Computed values

With HSE06, we obtain for F-43m ZnTe(110) on I-42d CuInSe2(110) a valence band step from CuInSe2 to ZnTe of 0.08 eV.

With r2SCAN with HSE06 band edges, we obtain for a crystalline Au gate electrode on a-HfO2 (remark: a learned potential made the glass; doubtful) a barrier height ΦBp of 2.848 eV.

With r2SCAN+rVV10, we obtain for V(100)/InN(11-20) a minimum distance across the interface d_min of 1.96 Å and an interfacial dipole of -0.72 eV.

Calculations on FeNi(001)/ScPt3(100) with r2SCAN+rVV10 yield an interfacial work of separation of 4.50 J/m^2, a minimum distance across the interface d_min of 2.51 Å and a contact potential difference Φ(FeNi) − Φ(ScPt3) of -0.48 eV.

Calculations on the Ca2GeO4(100)/LiZnN(100) heterojunction with r2SCAN+rVV10 with HSE06 band edges yield a valence band step from LiZnN to Ca2GeO4 of -3.57 eV and a conduction band step from LiZnN to Ca2GeO4 of -0.02 eV.

Calculations on the Ag2SiS3(001)/HoNiSb(110) heterojunction with r2SCAN+rVV10 with HSE06 band edges (remark: 4f levels left out) yield a valence band step from HoNiSb to Ag2SiS3 of -1.98 eV and a conduction band step from HoNiSb to Ag2SiS3 of 0.12 eV.

With dielectric-dependent PBE0, we obtain for a-Mg0.6Zn0.4O in contact with GaN (remark: a learned potential made the glass) a calculated insulator band gap of 4.272 eV.

With r2SCAN+rVV10, we obtain for the AlAs(100)/CuBr(100) heterojunction, fit 2 (remark: not checked against measurements) a valence band step from CuBr to AlAs of -1.03 eV and a conduction band step from CuBr to AlAs of -0.22 eV.

With r2SCAN+rVV10 with HSE06 band edges, we obtain for a film of Mo(110) on ZnF2(110) (rutile structure) a barrier height ΦBn of 1.71 eV.

With r2SCAN+rVV10, we obtain for 1L-ZrS2 supported on TaS2 an unrelaxed work of adhesion of 0.260 J/m^2, an out-of-plane spacing between the 2D layer and the electrode of 3.26 Å, a contact work function of 6.123 eV and a vacuum level shift on adding the 2D layer of -0.041 eV.

Calculations on a CuAl2(101) contact on Ca3BiN(100) with r2SCAN+rVV10 with HSE06 band edges (remark: this method failed a lab check: a barrier's change between two metals on one substrate) yield a barrier height ΦBn of 0.63 eV.

Calculations on an Al(111) contact on MnPS3(001) with r2SCAN+rVV10 with HSE06 band edges (remark: this method failed a lab check: a barrier's change between two metals on one substrate) yield a barrier height ΦBn of 0.57 eV and a barrier height ΦBp of 2.42 eV.